Within B1WC, tetragonal HfO2 ((110) biaxial strain, ε = -3%) is found to have a theoretical smallest direct gap of 5.925 eV. When unstrained HfO2 (phase not stated) is measured, the smallest direct gap is 5.9 eV.

Ga3AlP2Sb2 in C2 was studied in DFT-LDA, where its atomic volume equals 23.5 Å³/atom.